Calculated properties

DFT (LDA) gives WF4 (tungsten tetrafluoride) (I4/mmm, no. 139) a bulk modulus of 89 GPa.
MACE-MPA-0 (machine-learned potential) gives Mg5Ti2 (R-3m, no. 166) a bulk modulus of 52 GPa.